Mo((CH3)3CN)2(N(CH3)2)2 adsorbed on Mo(321) precovered with 1.8 (CH3)3CN per nm², 1.67 nm² cell
functional: RPBE//rev-vdW-DF2
remark: the same calculation in rev-vdW-DF2 missed its lab check on clean surfaces; it may split as it lands
energy of adsorption (negative = exothermic): 0.35 eV

SiHCl3 adsorbed on the Ni/Si-terminated (111) surface of NiSi at an acetylacetonate precoverage of 1.9 nm⁻², 1.54 nm² cell, acac: acetylacetonate
functional: optB88-vdW//rev-vdW-DF2
remark: the same calculation in rev-vdW-DF2 missed its lab check on clean surfaces
energy of adsorption (negative = exothermic): -0.65 eV